- C15 LaNi2: hybrid DFT (HSE06) electronic DOS in a window of about ±0.2 eV centered on the Fermi energy 0.426 states/eV per atom
- RhCu2Al2 (Cm): DFT-PBEsol electronic DOS in a window of about ±0.2 eV centered on the Fermi energy 0.321 states/eV per atom, GH 59.54 GPa, Hill Young's modulus EH 159.1 GPa, orientationally averaged unscreened plasma frequency 5.057 eV, direction-averaged resistivity scaling figure of merit (ρ0λ) 12.42 10⁻¹⁶ Ω m², ν_VRH 0.336
- MoAlB MAB phase: DFT-PBEsol electronic DOS in a window of about ±0.2 eV centered on the Fermi energy 0.236 states/eV per atom, orientationally averaged unscreened plasma frequency 3.139 eV, direction-averaged resistivity scaling figure of merit (ρ0λ) 23.81 10⁻¹⁶ Ω m²
- Mg3AuAl3Si2 (P-62m): DFT (LDA) electronic DOS in a window of about ±0.2 eV centered on the Fermi energy 0.288 states/eV per atom
- MoPt2-type VPt2: DFT (LDA) electronic DOS in a window of about ±0.2 eV centered on the Fermi energy 0.696 states/eV per atom, avg. Fermi velocity vF 4.596 10⁵ m/s
- TiRh3 (Pm-3m), -3% uniaxial strain along [001]: DFT-PBEsol electronic DOS in a window of about ±0.2 eV centered on the Fermi energy 0.917 states/eV per atom, avg. Fermi velocity vF 4.074 10⁵ m/s, elastic strain energy 10.41 meV atom⁻¹, applied uniaxial stress (σ > 0 for tension) -7.967 GPa
- CaPdGaGe (R3m): DFT (LDA) electronic DOS in a window of about ±0.2 eV centered on the Fermi energy 0.434 states/eV per atom, avg. Fermi velocity vF 5.993 10⁵ m/s
- TaNbPd3 (Cmcm), on the lattice of TaNbAu3: AM05 electronic DOS in a window of about ±0.2 eV centered on the Fermi energy 0.739 states/eV per atom
- La2RhNiB2N2 (P-4m2): DFT (r2SCAN) electronic DOS in a window of about ±0.2 eV centered on the Fermi energy 0.277 states/eV per atom
- Cu4SnSb (P4/mmm): MS-PBEl electronic DOS in a window of about ±0.2 eV centered on the Fermi energy 0.333 states/eV per atom
- Nb4CN3 (P2/m): DFT (LDA) electronic DOS in a window of about ±0.2 eV centered on the Fermi energy 0.342 states/eV per atom
- CsCl-type MgLa: AM05 electronic DOS in a window of about ±0.2 eV centered on the Fermi energy 0.970 states/eV per atom, avg. Fermi velocity vF 3.872 10⁵ m/s
- SrCuO2 (Cmcm): DFT (r2SCAN) electronic DOS in a window of about ±0.2 eV centered on the Fermi energy 0.168 states/eV per atom
- Al2In2NAsSb2 (Fmm2): r²SCAN-L electronic DOS in a window of about ±0.2 eV centered on the Fermi energy 0.078 states/eV per atom
- beta-MoB: revTPSS electronic DOS in a window of about ±0.2 eV centered on the Fermi energy 0.450 states/eV per atom, avg. Fermi velocity vF 5.860 10⁵ m/s
- Ba2Al7Sn (P-4m2): AM05 electronic DOS in a window of about ±0.2 eV centered on the Fermi energy 0.264 states/eV per atom
- ordered Al0.75In0.25Se (Pm-3m): DFT (r2SCAN) (remark: doubtful) electronic DOS in a window of about ±0.2 eV centered on the Fermi energy 0.466 states/eV per atom
- In2AlP2As (P-3m1): hybrid DFT (HSE06) electronic DOS in a window of about ±0.2 eV centered on the Fermi energy 0.319 states/eV per atom
- TiNbZn2 (P4/mmm): DFT (r2SCAN) electronic DOS in a window of about ±0.2 eV centered on the Fermi energy 0.612 states/eV per atom, avg. Fermi velocity vF 4.304 10⁵ m/s, orientationally averaged unscreened plasma frequency 4.873 eV, intraband plasma energy for polarisation parallel to the basal plane 5.298 eV, Drude plasma energy ħω_p along the c axis 3.889 eV, direction-averaged resistivity scaling figure of merit (ρ0λ) 10.46 10⁻¹⁶ Ω m²
- Ti6ZnAs2 (P-62m): hybrid DFT (HSE06) electronic DOS in a window of about ±0.2 eV centered on the Fermi energy 0.539 states/eV per atom, GH 80.68 GPa, Hill Young's modulus EH 204.2 GPa, elastic stiffness constant C11 264.9 GPa, elastic stiffness constant C12 95.15 GPa, elastic stiffness constant C13 104.7 GPa
- Hf4InGaC2 (P-6m2): DFT-PBEsol electronic DOS in a window of about ±0.2 eV centered on the Fermi energy 0.269 states/eV per atom, GH 104.0 GPa, Hill Young's modulus EH 251.6 GPa, elastic stiffness constant C11 301.6 GPa, elastic stiffness constant C12 74.21 GPa, elastic stiffness constant C13 72.17 GPa
- TaZr2TiN2 (Amm2): DFT (LDA) electronic DOS in a window of about ±0.2 eV centered on the Fermi energy 0.465 states/eV per atom
- V2Mn3Al (Cmmm): TM (remark: doubtful) electronic DOS in a window of about ±0.2 eV centered on the Fermi energy 0.541 states/eV per atom, spin polarization around the Fermi energy -22.52 %, highest spin moment of any atom 2.126 Bohr magnetons
- Pt6AuSb (Fm-3m): DFT (LDA) electronic DOS in a window of about ±0.2 eV centered on the Fermi energy 0.836 states/eV per atom
- CrB-type YSi, ε_biax = +3% in the (100) plane, all other strains zero: hybrid DFT (HSE06) electronic DOS in a window of about ±0.2 eV centered on the Fermi energy 0.442 states/eV per atom, avg. Fermi velocity vF 5.451 10⁵ m/s, elastic strain energy 25.71 meV atom⁻¹, avg. in-plane stress (+ = tension) 5.876 GPa
- Mg4PtAgGe2 (P-6m2): BEEF-vdW electronic DOS in a window of about ±0.2 eV centered on the Fermi energy 0.372 states/eV per atom
- Ta3Rh (Pm-3n): r²SCAN-L electronic DOS in a window of about ±0.2 eV centered on the Fermi energy 0.485 states/eV per atom
- CsKO2Cl (Cm): SOGGA electronic DOS in a window of about ±0.2 eV centered on the Fermi energy 1.762 states/eV per atom
- TiRuNiZn (Pmmm), in the ScRuNiZn lattice: DFT (LDA) (remark: doubtful) electronic DOS in a window of about ±0.2 eV centered on the Fermi energy 0.264 states/eV per atom
- SrAg2Y (Fm-3m), in the SrMg2Y lattice: WC electronic DOS in a window of about ±0.2 eV centered on the Fermi energy 0.879 states/eV per atom, avg. Fermi velocity vF 4.810 10⁵ m/s
- CoPt8 (I4/mmm), at 5 GPa: HSEsol electronic DOS in a window of about ±0.2 eV centered on the Fermi energy 0.611 states/eV per atom, spin polarization around the Fermi energy 3.06 %, highest spin moment of any atom 2.473 Bohr magnetons
- ZrTiTe4 (C2/m), +1.2% uniaxial strain along [100]: rev-vdW-DF2 electronic DOS in a window of about ±0.2 eV centered on the Fermi energy 0.417 states/eV per atom